{"formula": "tetragonal Zr5Ge2As", "sg": "I4/mcm, tetragonal", "xc": "r²SCAN", "average Zr Bader charge [e]": 1.04, "average Ge Bader charge [e]": -1.66, "average As Bader charge [e]": -1.85}